First-principles data

Sr2Pt6Si (C2/m), +3% uniaxial strain along [100] by SCAN+rVV10 => electronic DOS in a window of about ±0.2 eV centered on the Fermi energy 0.330 states/eV per atom
AlAs6Ga4In3Sb2 (Pm), keeping the AlIn3Ga4P6Sb2 lattice by hybrid DFT (HSE06) => theoretical energy gap 0.63 eV